Compound  Symmetry  Case  Functional  Remark  Result
bare NiSi (010) substrate (Pnma axes, b < a, c)  -  surface Ni atom (bonded to 5 Si, and to 2 Si of the adsorbate; 0.3 Å above the adsorbate-free surface's top heavy atom) beside intact adsorbed Si2H6, surface coverage 0.89 nm⁻²  PBEsol ΔSCF on r2SCAN+rVV10 geometries  its lab check passed, but had no case like this; the thin slab distorts; the surface is metastable, as it has a lower form; at best metastable, as a reacted form is lower  ΔBE(Ni 2p3/2) vs. the substrate peak -0.24 eV
(MeCp)Ir(COD)-based thermal ALD of Ir on the Ir(211) substrate with NH₃ as the counter-reactant  -  doses: 10 Pa for 2 s then 100 Pa for 10 s, with 5 s purges, cod: 1,5-cyclooctadiene  a mean-field microkinetic model on optB88-vdW//rev-vdW-DF2 (worse than guessing on published processes)  this model missed its lab check; every site acts as a step edge in the model; the precursor already loosens a ligand as it lands; the model has no sink for the precursor's carbon, so any that stays limits growth; no sign that the precursor is stable; near this end, the cycles swing, perhaps falsely, and their mean is taken  highest temperature of the ALD window, scanned from 50 to 400 °C 400 °C
amorphous In-Ga oxide (In:Ga = 2:1)  -  O atom (bonded to 1 In and 2 Ga; 3.14 Å from the defect) at an O vacancy holding one H (charge +1; as H on metal; the missing O was bonded to 2 In and 1 Ga; nearest metals Ga at 1.9 Å, In at 2.0 Å, In at 2.1 Å, Ga at 3.4 Å and In at 3.6 Å)  r2SCAN  such values missed their lab check; a learned potential made the glass  ¹⁷O quadrupole coupling constant (C_Q) 5.67 MHz; quadrupolar asymmetry parameter η_Q 0.16
gas-phase dissociative ionization e⁻ + ZrCp → Zr⁺ + Cp + 2 e⁻  -  -  CCSD(T)//ωB97X-D3(BJ)  not checked against measurements; a ground state's spin is unsure; an atom's spin-orbit lowering may be too small  thermochemical onset at 0 K 10.66 eV
amorphous SiO2 with 4.1 OH per nm²  -  reaction [C7H17NO2Si]H* + Hf(NMe2)4 → [C7H17NO2Si]Hf(NMe2)3* + HNMe2 (Hf(NMe2)4 = tetrakis(dimethylamido)hafnium) at a full inhibitor layer of (3-aminopropyl)triethoxysilane (bound by APTES + H* → SiC7H18NO2* + C2H6O; 1.4 per nm²), 1.45 nm² cell, gas at 10 Pa  transition-state theory on rev-vdW-DF2//r2SCAN+rVV10  not checked against measurements; a higher saddle may lie on the way; one patch of a glass that a learned potential made; the slab has a lower form; with estimated vibrations  log10 of the rate constant from the adsorbed state in s⁻¹ at 250 °C 9.8
amorphous phase of In-Ga-Zn-O with 3:1:2 cation stoichiometry  -  O atom (bonded to 3 In and 1 Ga; 3.18 Å from the defect) at an O vacancy holding one H (charge -1; as H on metal; the missing O was bonded to 1 In, 1 Ga and 2 Zn; nearest metals Zn at 1.9 Å, Ga at 1.9 Å, Zn at 2.4 Å, In at 3.2 Å and Ga at 3.4 Å)  r2SCAN  such values missed their lab check; a learned potential made the glass; it may ionize in a larger cell; metals trap two of the electrons, and in HSE06 such forms are almost never as stable as charge +1  ¹⁷O quadrupole coupling constant (C_Q) -3.80 MHz; quadrupolar asymmetry parameter η_Q 0.30
hexagonal La₂O₃  -  B_O center, substitutional site 1a, first coordination shell 6 × La and 6 × O, average site-to-neighbour distance 2.94 Å  DD-RSH-CAM  r2SCAN misplaces the host's 4f levels; an unsure finite-size correction; the host's gap may be too wide  E(+5/+3) - E_VBM 4.31 eV; E_CBM - E(+5/+3) 1.97 eV
gas-phase reaction SiH3Me + NH3 → SiH2Me(NH2) + H2  -  -  PBE0-D3(BJ)  not checked against measurements; the barrier from the reactants' complex may be much higher  single-step enthalpy barrier at 298 K from separated reactants 153.6 kJ mol⁻¹; entropic term ΔS‡ of the one-step barrier at 298 K and 1 bar, measured from separated reactants -132 J/(mol K)
Al(100) slab, initially bare, with Cl surface coverage of 6.3 atoms per square nanometre  -  reaction Cl(g) → Cl(surface), 1.27 nm² surface cell  rev-vdW-DF2//r2SCAN+rVV10  r2SCAN+rVV10 missed its lab check; a rebuilt layer, which a real surface needn't reach  mean energy of reaction for building up this coverage from zero -3.65 eV
gaseous Si(NH2)(OMe)  -  name: amido(methoxo)silicon  ωB97M-V without VV10//ωB97X-D3(BJ)  -  magnitude of the dipole moment 0.64 D
Al₂SiO₅ on (0001) GaN  -  O atom (bonded to 4 Al at 1.89 to 2.01 Å; 4.7 Å into the amorphous Al2SiO5 from the interface at the N face (000-1) of GaN) in a stack  HSE06 ΔSCF  atoms' shifts narrowly missed their lab check; one small model of the interface  O 1s BE shift (reference: mean peak position inside the amorphous Al₂SiO₅ film) 1.43 eV
gas-phase oxidative-addition pathway from Co(CH₂CHCH₂)(CO)₂ + SiH₂Cl₂ to Co(CH₂CHCH₂)(SiH₂Cl)Cl(CO)₂  -  -  r2SCAN-D4//ωB97X-D3(BJ)  the same calculation in ωB97M-V missed its lab check on activation energies  activation enthalpy at 298 K relative to the separated reactants on the singlet surface 34.9 kJ mol⁻¹
gaseous Mo(MeCp)(CO)(NO)  -  name: carbonyl(methylcyclopentadienyl)(nitrosyl)molybdenum  ωB97M-V//ωB97X-D3(BJ)  -  Mo 4d character of the excess-electron orbital in the relaxed anion 58 %; C 2p character of the excess-electron orbital in the relaxed anion 23 %; O 2p character of the excess-electron orbital in the relaxed anion 15 %; r_rms (added-electron orbital, anion at its optimized geometry) 1.7 Å
zinc blende InP  F4̄3m  V_P center, charge +2, spin 1/2, about C3v symmetry, nucleus: In with 4 P at 2.55 to 2.59 Å, 3.99 Å from the atom with the most spin, mean of 3 alike  HSE06  this charge is never the stable one  net unpaired spin inside the atomic Voronoi polyhedron 0.004 electrons; local s-channel spin population (PAW-sphere projection) 0.001 electrons; p-orbital spin population in the atom's PAW sphere 0.003 electrons; d-projected spin magnetization within the atom's PAW sphere 0.002 electrons
diamond cubic Si  Fd-3m  Se on Si's site next to interstitial F, charge +1  r2SCAN  such values missed their lab check; one k-point can split like atoms by about 0.3 eV; the frozen core may make Si's shifts 10 to 20% too large  mean initial-state Si 2p binding energy shift of 2 atoms at 2.5 Å from the defect centre, relative to the pristine crystal 0.95 eV; Si 2p binding energy shift relative to defect-free bulk in the initial-state approximation (single atom 2.6 Å from the defect centre) 0.95 eV; Si 2p binding energy shift relative to defect-free bulk in the initial-state approximation (single atom 2.9 Å from the defect centre) 0.83 eV; mean initial-state Si 2p binding energy shift of 2 atoms at 3.8 Å from the defect centre, relative to the pristine crystal 0.40 eV; mean initial-state Si 2p binding energy shift of 2 atoms at 3.9 Å from the defect centre, relative to the pristine crystal 0.41 eV; initial-state ΔE_B(Si 2p) w.r.t. perfect crystal (avg. of 3 atoms at r = 4.0 Å from defect center, lower-valued of 2 site types at this r) 0.11 eV
clean Cu(111)  -  reaction PhCOOH → C7H5O2* + H* (by C-H scission; PhCOOH = benzoic acid), 0.88 nm² periodic slab, gas held at 10 Pa  transition-state theory on r2SCAN+rVV10  this method missed its lab check on sticking probabilities; with estimated vibrations  log10 of the prefactor of the reaction from the adsorbed state in s⁻¹ at 250 °C 12.6; log10 of the rate constant from the adsorbed state in s⁻¹ at 250 °C -1.1
V⁺ + OH⁻ ion-pair channel in electron collisions with gas-phase V(OH)  -  -  B2GP-PLYP-D3(BJ)//ωB97X-D3(BJ)  not checked against measurements  thermochemical onset at 0 K 9.19 eV
a free-standing (010) film of 6 cation layers cut from polar orthorhombic (Pca21) ZrO2  -  polar axis c, at -1.5% biaxial strain, bare  r2SCAN on r2SCAN+rVV10 geometries  not checked against measurements  surface formation energy (mean of both faces, relative to the equally strained crystal) 1.93 J/m2; relative energy (unstrained monoclinic P21/c bulk taken as zero) 597.0 meV per cation; bulk energy difference ΔE (equally strained parent crystal minus unstrained monoclinic P21/c) 75.6 meV per cation; absolute vacuum-level difference between the two surfaces 0.00 eV
amorphous phase of In-Ga-Zn-O with 1:3:2 cation stoichiometry  -  nearest metal to an H on metal at an O vacancy holding one H (charge +1)  r2SCAN ΔSCF  not checked against measurements; a learned potential made the glass; without the cell's charged background, about 0.2 eV higher per unit of positive charge  Ga 2p XPS binding-energy shift from the element's average in the defect-free film (mean over 14 Ga-occupied sites) 0.31 eV; lowest shift in Ga 2p core-electron binding energy (ΔCEBE) among 14 gallium sites, measured from the gallium mean in the defect-free film -0.02 eV; Ga 2p chemical shift with respect to the average Ga 2p binding energy in the defect-free film, highest of 14 sites where that atom is gallium 0.75 eV; ΔBE(Ga 2p) vs. the defect-free film's Ga mean, avg. of the 10 sites bonded to 3 O + 1 H 0.31 eV; ΔBE(Ga 2p) vs. the defect-free film's Ga mean, avg. of the 4 sites bonded to 4 O + 1 H 0.33 eV
hydroxylated α-Al2O3(0001), with 15.3 bridging OH per nm²  -  Mg atom (in C5H5Mg; bonded to 5 C, and to 3 O of the surface) of the adsorbed product of the step O-H* + MgCp2 → O-Mg(C5H5)* + CpH, coverage 0.73 per nm²  HSE06 ΔSCF on r2SCAN+rVV10 geometries  its lab check passed, but had no case like this; its calibration, in a metal, may not carry over; the product may have lower forms  BE(Mg 2p3/2) relative to E_vac of the surface prior to adsorption (single-line experimental calibration) 53.89 eV
the reaction SiH3Cl* → SiH2Cl* + H* on Si-terminated NbSi2(10-12)  -  -  r2SCAN+rVV10//rev-vdW-DF2  not checked against measurements  reaction energy with each species adsorbed separately -0.57 eV
Cu-Al compound CuAl₂  I4/mcm  freestanding (110) thin film (t = 0.57 nm), 5-layer slab, Al-terminated on both sides, outermost Al–Al interlayer spacing 1.35 Å before relaxation, ordered Cl adlayer on the top surface at 4.9 atoms/nm², transport along [001] at 300 K  PBEsol on rescaled r2SCAN geometries  not checked against measurements  ballistic-limit G/W (chemical potential shift Δμ = -0.2 eV) 3.22 G₀/nm; ballistic-limit G/W (chemical potential shift Δμ = -0.1 eV) 4.01 G₀/nm; ballistic-limit G/W (chemical potential shift Δμ = +0.1 eV) 4.60 G₀/nm; ballistic-limit G/W (chemical potential shift Δμ = +0.2 eV) 4.23 G₀/nm
gaseous MoCpCl(CO)  -  name: carbonylchloro(cyclopentadienyl)molybdenum  ωB97M-V//ωB97X-D3(BJ)  not checked against measurements; a ground state's spin is unsure  ionization energy (adiabatic) 6.90 eV
Sn-substituted ZrO₂ (monoclinic, P21/c) with a Sn cation fraction of 25%  -  unstressed, disorder represented by a single Zr₂₄Sn₈O₆₄ quasirandom cell  r2SCAN+rVV10  not checked against measurements  bulk modulus K (VRH) 199 GPa; isotropic aggregate shear modulus, (G_V + G_R)/2 80 GPa
Ru(0001) surface with a 1/4 ML p(2×2) oxygen adlayer in hcp hollow sites  -  surface Ru atom (bonded to O and 9 Ru, and to C and Cr of the adsorbate; 1.0 Å below the adsorbate-free surface's top heavy atom; one of 2 alike) beside reacted Cr(CO)6 (split into C5CrO5 (on Ru) and CO (on Ru)), surface coverage 0.99 nm⁻²  PBEsol ΔSCF on r2SCAN+rVV10 geometries  its lab check passed, but had no case like this; other products may be lower  ruthenium 3d5/2 electron binding energy below the Fermi level after calibration against a single experimental peak 280.08 eV; ΔBE(Ru 3d5/2) vs. the substrate peak 0.08 eV
gas-phase dissociative ionization e⁻ + Hf(SiMe3)Cl3 → HfCl3⁺ + SiMe3 + 2 e⁻  -  -  B2GP-PLYP-D3(BJ)//ωB97X-D3(BJ)  not checked against measurements  thermochemical onset at 0 K 10.55 eV
second transition state in the aqueous cleavage of the Si-O bond of Si(C3H7)(OH)2-OSiH3 (a cluster model of a low-k film or a silane's monolayer) by acid hydrolysis with H3O⁺  -  3 further explicit waters, etchant at 1 mol/L, associative path; at this point: Si-O breaks and H transfer  ωB97M-V/SMD//B3LYP-D4  -  Wiberg bond index of the Si–O bond to the leaving group 0.27; IAO net charge q(Si) of the central atom 1.79 e; leaving-oxygen IAO charge -0.85 e
H adatom on Co(0001)  -  -  RPBE  -  nearest-neighbor Co distance at the saddle point of the minimum-barrier hop 1.68 Å; height above the topmost atom of the clean surface at the saddle point of the lowest-barrier hop 1.12 Å; Bader charge at the transition state of the lowest-barrier hop -0.31 e; Hirshfeld spin moment (absolute value) of the diffusing adatom at the top of the lowest hopping barrier 0.00 μ_B
hexagonal GaN  -  Sn_Ga center, global-minimum configuration found for each charge state  r2SCAN  not checked against measurements  minimum eigenvalue of the elastic dipole tensor P(q = +1), electron chemical potential at the VBM (positive for a defect that expands the host) 6.4 eV; median eigenvalue of P_ij for q = +1 and E_F = E_v (positive = lattice expansion) 9.9 eV; largest principal value of the elastic dipole tensor in charge state +1 with the Fermi level at the VBM (positive for lattice expansion) 9.9 eV
the gas-phase dissociation CBr2I → CBrI + Br  -  -  CCSD(T)//ωB97X-D3(BJ)  not checked against measurements  0 K bond dissociation energy 2.30 eV
the gas-phase reaction BiH2Me → BiH + CH4  -  -  PBE0-D3(BJ)  not checked against measurements; the products need a change of spin  ΔH‡ (298 K), one step 146.2 kJ mol⁻¹; one-step entropy change on activation at 298 K and 1 bar 5 J/(mol K)
the reaction Rh(CO)* → Rh* + CO* on Al/Rh-terminated RhAl(110)  -  -  optB88-vdW//rev-vdW-DF2  the same calculation in rev-vdW-DF2 missed its lab check  activation barrier relative to the adsorbed reactant 0.46 eV